crystal, system, theory, remark, result
nitrogen on the oxygen site near the interface of a-Al2O3 on a-In3GaZn2O8, "mixed Al/Ga/In coordination (1/1/1), 0.1 Å inside a-In3GaZn2O8 from interface 1", HISS, one site in one model; the glass itself may hold the carrier; includes a wider rearrangement of the stack; an unsure charge correction; its depth differs with its charge; the same calculation in HSE06 missed its lab check, transition level above valence band of amorphous In3GaZn2O8 (+3/-1) 2.66 eV
interstitial O near the interface of amorphous HfO2 on amorphous In3GaZn2O8, "5.1 Å into the amorphous HfO2 from interface 1, bonded to 2 Hf + 1 O at charge 0, bonded to 3 Hf at charge -2", TASK, one site in one model; the same calculation in HSE06 missed its lab check, transition level above valence band of amorphous In3GaZn2O8 (0/-2) 0.25 eV